Simulation summary

formula, space group, case, theory, remark, result
HfSi, Pnma, "(111) surface plane, outer planes as cut: Hf/Si/Hf/Si at depths of 0.0/0.3/0.4/1.1 Å, axes: 6.9 × 3.8 × 5.2 Å", RPBE//rev-vdW-DF2, not checked against measurements, E_vac − E_F 3.46 eV
cyclo[C(CH3)(O)CHCHCHCH]* on Rh(211), -, -, optB88-vdW//rev-vdW-DF2, the same calculation in rev-vdW-DF2 missed its lab check, "ΔE_f (vs. CH4(g), H2O(g), H2(g)) 4.88 eV"
amorphous phase of La2Si2O7, -, "reaction La-O + HF → La-F + H-O of one molecule with one La-O bond, for one 2.46 Å bond chosen as representative, with 6 O around the La under attack and 1 Si plus 2 La around the leaving O, at 120° and 132° to the bond", r²SCAN+rVV10, this method missed its lab check on reaction energies; a learned potential made the glass; other bonds change too; the search is unsure in glasses with a metal; the molecule falls apart with no barrier, energy of the product minus that of the free molecule plus the empty glass -0.60 eV
clean W(110), -, "reaction RuCpEt(CO)2 → C9H9O2Ru* + H* (by C-H scission; RuCpEt(CO)2 = dicarbonyl(cyclopentadienyl)(ethyl)ruthenium), supercell area of 1.13 nm²", rev-vdW-DF2//r²SCAN+rVV10, not checked against measurements, reaction energy to the adsorbed products relative to the separated reactants (annealed surface) -4.57 eV
the reaction COH* → CO* + H* on Si-terminated Mo3Si(110), -, -, harmonic transition-state theory on r²SCAN+rVV10//rev-vdW-DF2, the same calculation in rev-vdW-DF2 missed its lab check on barriers, log10 of the forward rate constant in s⁻¹ at 200 °C 9.7; log10 of the forward rate constant in s⁻¹ at 300 °C 10.2; log10 of the forward rate constant in s⁻¹ at 400 °C 10.6; log10 of the backward rate constant in site⁻¹ s⁻¹ at 300 °C and unit coverages -0.3
clean Ru(0001), -, "tetrakis(dimethylamido)hafnium adsorbed on a full inhibitor layer of chlorotrimethylsilane (bound by SiMe3Cl → SiC3H8Cl* + ½ H2; 1.9 per nm²), less one molecule per cell,, supercell area of 1.57 nm²", rev-vdW-DF2//r²SCAN+rVV10, "not checked against measurements; includes a rearrangement of the surface; the inhibitors move aside, over an unknown barrier; the reference layer relaxed to a lower form", E_ads of the molecule (negative = bound) -1.71 eV
"silanol-terminated SiO2(101) in the α-cristobalite structure, α_OH = 4.9 OH/nm² (single silanols only)", -, "reaction O-SiH3* + NH3 → O-SiH2(NH2)* + H2 (co-reactant's ligand exchange; following O-H* + SiH3(NiPr2) → O-SiH3* + HNiPr2; the grafted Si is bonded to one O of the surface), surface supercell of 1.63 nm²", r²SCAN+rVV10, not checked against measurements, "energy of adsorption before reaction, with negative values for bound states -0.72 eV; E_rxn (separated products vs. separated reactants) -0.93 eV; ΔE_rxn from the separated reactants to the adsorbed products, prior to desorption -0.99 eV; desorption energy of the gaseous product 0.06 eV"
InGaZnO4 (amorphous), -, "O atom (bonded to 1 In, 1 Ga and 2 Zn; 3.38 Å from the defect) at an O vacancy holding one H (charge -1; as H on metal; the missing O was bonded to 1 In, 1 Ga and 1 Zn; nearest metals In at 1.9 Å, Ga at 2.1 Å, Zn at 2.1 Å, Ga at 2.8 Å and Ga at 3.2 Å)", LAK on r²SCAN geometries, "such values missed their lab check; a learned potential made the glass; it may ionize in a larger cell; metals trap two of the electrons, and in HSE06 such forms are almost never as stable as charge +1", C_Q(¹⁷O) -2.13 MHz
HCOOH adsorbed on H-terminated Ge(100)-(2×1) with one H per dimer atom, -, "molecular adsorbate, areal density 0.78 nm⁻²", r²SCAN+rVV10, -, "minimum nonbonded H(ads)···H(surf) distance 1.75 angstrom; largest C-O bond length change, adsorbed minus free molecule -0.013 angstrom; largest O-H bond length change, adsorbed minus free molecule 0.009 angstrom; largest C-H bond length change, adsorbed minus free molecule 0.000 angstrom"
Cl substituting for Ti at the coincidence interface of C54 TiSi2(001) with Si-terminated 3C-SiC(111), -, "one solute atom per 0.59 nm², matched at 3:7 surface cells, rotated by 10.7°, SiC strained by 1.6% and 1%, with a the shortest axis and c the longest", DFT-PBEsol, "not checked against measurements; an idealized interface, with no sites tried inside the SiC; the two sides sheared, so it depends on the coverage; the solute relaxes over 1 Å off that site", energy change on moving the solute from a substitutional site in bulk TiSi2 to the most stable segregation site -2.98 eV
Ni/Si-terminated NiSi(111) with adsorbed cyclo-C(CH2CH3)CH2CH2CH2CH2, -, -, rev-vdW-DF2, -, net atoms-in-molecules (AIM) charge of the adsorbate -0.58 e; adsorption-induced work function change at a coverage of one adsorbate per 1.16 nm² -0.50 eV; highest-frequency harmonic mode of the adsorbate 3013 cm-1
a-Al2O3 (7.2 OH/nm²), -, "reaction O-H* + Mo(PhEt)2 → O-Mo(PhEt)(PhEt·H)* (Mo(PhEt)2 = bis(ethylbenzene)molybdenum) at a full inhibitor layer of (dimethylamino)trimethylsilane (bound by SiMe3(NMe2) + H* → SiC3H9* + C2H7N; 2.7 per nm²), supercell area of 1.11 nm²", r²SCAN+rVV10, a spectator ligand has slipped on or left its metal; one patch of a glass that a learned potential made; the slab has a lower form, d(H–C) of the reacting pair at the TS 1.42 angstrom; d(Mo–O) of the reacting pair at the TS 2.19 angstrom; d(O–H) of the reacting pair at the TS 1.54 angstrom; d(Mo–C) of the reacting pair at the TS 2.15 angstrom
Cu2O(100) with 5.6×10¹⁴ cm⁻² bridging OH (copper native oxide model), -, "reaction C4H12NOSi* + H* → C4H13NOSi at a full inhibitor layer of bis(dimethylamino)dimethylsilane (bound by SiMe2(NMe2)2 + H* → SiC4H12N* + C2H7N; 1.4 per nm²), supercell area of 1.43 nm²", HSE06-D3(BJ)//r²SCAN+rVV10, r2SCAN+rVV10 missed its lab check on layers' densities and losses; a higher saddle may lie on the way; the saddle may be that of another motion, activation energy 2.63 eV
TiO2 in its rutile form, -, "(110) film strained 25% of the way to the lattice of MoO2, space group Imma, the ideal rutile cell's axes a ≤ b", DFT-PBEsol, not checked against measurements, a 4.632 angstrom; b lattice parameter 4.632 angstrom; lattice constant c 2.898 angstrom; V/Z 31.08 Å3; largest departure of a unit-cell angle from 90° 0.6 deg
Pd, Fm-3m, "interstitial O, energetically preferred site, O with 4 neighboring Pd", DFT-r2SCAN, "run without spin, though r2SCAN would give the crystal moments", Bader charge on O -0.74 e; O Bader volume 7.8 Å3
clean Mo(110), -, "C atom (in C4F4; bonded to 2 C, and to 3 Mo of the surface) of reacted hexafluorobutadiene (split into C4F4 (on Mo) and 2 × F (on Mo)), adsorbed at an areal density of 0.89/nm²", r²SCAN+rVV10, other products may be lower, min. C-C bond distance 1.41 angstrom; maximum C–C bond length 1.46 angstrom; shortest C(adsorbate)–Mo(surface) bond length 2.15 angstrom; largest C(adsorbate)–Mo(surface) bond distance 2.53 angstrom; z − z(top heavy atom of the adsorbate-free surface) 1.7 angstrom